We ran DFT-r2SCAN on Sr2HgO2Cl2 in C2/m and found that its conduction-band effective mass is 0.58 m_e.

We ran optB88-vdW on Ba2Bi2O2Te3 in C2/m (remark: doubtful) and found that its conduction-band effective mass is 0.26 m_e.